DFT results

crystal & system & functional & remark & binding energy offset of the ruthenium 3d5/2 photoemission peak from the substrate's own peak [eV] \\
\hline
clean RuAl(110) slab & surface Ru atom (bonded to 6 Al and 4 Ru, and to C of the adsorbate; 0.1 Å above the adsorbate-free surface's top heavy atom; one of 2 alike) beside reacted CF2 (split into CF (on Ru) and F (on Al)), surface coverage 1.00 nm⁻² & RPBE ΔSCF on r2SCAN+rVV10 geometries & its lab check passed, but had no case like this; other products may be lower & 0.42 \\